- Au3CaSb2 in No. 71: DFT (r2SCAN) optical absorption per unit volume of a small spherical particle in water between 400 and 700 nm 16 μm²/μm³, optical absorption per unit volume of a small spherical particle in water between 700 and 1350 nm 3.6 μm²/μm³
- TaW2 in I4/mmm: DFT (r2SCAN) optical absorption per unit volume of a small spherical particle in water between 400 and 700 nm 12 μm²/μm³, optical absorption per unit volume of a small spherical particle in water between 700 and 1350 nm 4.4 μm²/μm³
- Au3Ni in No. 123: DFT (r2SCAN) optical absorption per unit volume of a small spherical particle in water between 400 and 700 nm 20 μm²/μm³, optical absorption per unit volume of a small spherical particle in water between 700 and 1350 nm 3.3 μm²/μm³
- CdSnAsP in R3m: r2SCAN+rVV10 optical absorption per unit volume of a small spherical particle in water between 400 and 700 nm 6.9 μm²/μm³, optical absorption per unit volume of a small spherical particle in water between 700 and 1350 nm 2.5 μm²/μm³
- Sc2TiZn in No. 123: DFT (r2SCAN) optical absorption per unit volume of a small spherical particle in water between 400 and 700 nm 19 μm²/μm³, optical absorption per unit volume of a small spherical particle in water between 700 and 1350 nm 6.0 μm²/μm³
- Ag3Ba2Ga4Sn in No. 115: DFT (r2SCAN) optical absorption per unit volume of a small spherical particle in water between 400 and 700 nm 19 μm²/μm³, optical absorption per unit volume of a small spherical particle in water between 700 and 1350 nm 6.5 μm²/μm³
- LaNi2Al2 in P4/nmm: DFT (r2SCAN) optical absorption per unit volume of a small spherical particle in water between 400 and 700 nm 21 μm²/μm³, optical absorption per unit volume of a small spherical particle in water between 700 and 1350 nm 5.7 μm²/μm³
- PPdSc in No. 11: DFT (r2SCAN) optical absorption per unit volume of a small spherical particle in water between 400 and 700 nm 10 μm²/μm³, optical absorption per unit volume of a small spherical particle in water between 700 and 1350 nm 3.5 μm²/μm³
- BaMg9Pt2 in No. 141: DFT (r2SCAN) optical absorption per unit volume of a small spherical particle in water between 400 and 700 nm 22 μm²/μm³, optical absorption per unit volume of a small spherical particle in water between 700 and 1350 nm 4.0 μm²/μm³
- AlIrMgPd in No. 216: DFT (r2SCAN) optical absorption per unit volume of a small spherical particle in water between 400 and 700 nm 24 μm²/μm³, optical absorption per unit volume of a small spherical particle in water between 700 and 1350 nm 4.9 μm²/μm³
- AgAuCaSn in No. 216: DFT (r2SCAN) optical absorption per unit volume of a small spherical particle in water between 400 and 700 nm 20 μm²/μm³, optical absorption per unit volume of a small spherical particle in water between 700 and 1350 nm 4.1 μm²/μm³
- CrV7 in No. 139: DFT (r2SCAN) optical absorption per unit volume of a small spherical particle in water between 400 and 700 nm 10 μm²/μm³, optical absorption per unit volume of a small spherical particle in water between 700 and 1350 nm 5.9 μm²/μm³
- RhYZn in No. 62: DFT (r2SCAN) optical absorption per unit volume of a small spherical particle in water between 400 and 700 nm 14 μm²/μm³, optical absorption per unit volume of a small spherical particle in water between 700 and 1350 nm 5.1 μm²/μm³
- Al2NbRu3 in No. 123: DFT (r2SCAN) optical absorption per unit volume of a small spherical particle in water between 400 and 700 nm 8.5 μm²/μm³, optical absorption per unit volume of a small spherical particle in water between 700 and 1350 nm 5.6 μm²/μm³
- AlPdSc2 in No. 123: DFT (r2SCAN) optical absorption per unit volume of a small spherical particle in water between 400 and 700 nm 21 μm²/μm³, optical absorption per unit volume of a small spherical particle in water between 700 and 1350 nm 7.3 μm²/μm³
- ordered Mg0.8Zn0.2Rh in No. 123: DFT (r2SCAN) optical absorption per unit volume of a small spherical particle in water between 400 and 700 nm 25 μm²/μm³, optical absorption per unit volume of a small spherical particle in water between 700 and 1350 nm 5.4 μm²/μm³
- Mg12Pr in No. 139: DFT (r2SCAN) optical absorption per unit volume of a small spherical particle in water between 400 and 700 nm 8.8 μm²/μm³, optical absorption per unit volume of a small spherical particle in water between 700 and 1350 nm 2.8 μm²/μm³
- AgTe2 in No. 194: r2SCAN+rVV10 optical absorption per unit volume of a small spherical particle in water between 400 and 700 nm 23 μm²/μm³, optical absorption per unit volume of a small spherical particle in water between 700 and 1350 nm 12 μm²/μm³
- GaPd6Sb2 in No. 189: DFT (r2SCAN) optical absorption per unit volume of a small spherical particle in water between 400 and 700 nm 17 μm²/μm³, optical absorption per unit volume of a small spherical particle in water between 700 and 1350 nm 4.8 μm²/μm³
- Mg7Ni5Y in No. 44: DFT (r2SCAN) optical absorption per unit volume of a small spherical particle in water between 400 and 700 nm 18 μm²/μm³, optical absorption per unit volume of a small spherical particle in water between 700 and 1350 nm 5.0 μm²/μm³
- CGe3Nd5 in No. 193: DFT (r2SCAN) optical absorption per unit volume of a small spherical particle in water between 400 and 700 nm 15 μm²/μm³, optical absorption per unit volume of a small spherical particle in water between 700 and 1350 nm 6.5 μm²/μm³
- Bi2InO6 in No. 150: DFT (r2SCAN) optical absorption per unit volume of a small spherical particle in water between 400 and 700 nm 12 μm²/μm³, optical absorption per unit volume of a small spherical particle in water between 700 and 1350 nm 7.6 μm²/μm³
- Cu4PdZn15 in No. 123: DFT (r2SCAN) optical absorption per unit volume of a small spherical particle in water between 400 and 700 nm 13 μm²/μm³, optical absorption per unit volume of a small spherical particle in water between 700 and 1350 nm 2.7 μm²/μm³
- Cu3Pd2 in No. 123: DFT (r2SCAN) optical absorption per unit volume of a small spherical particle in water between 400 and 700 nm 20 μm²/μm³, optical absorption per unit volume of a small spherical particle in water between 700 and 1350 nm 4.4 μm²/μm³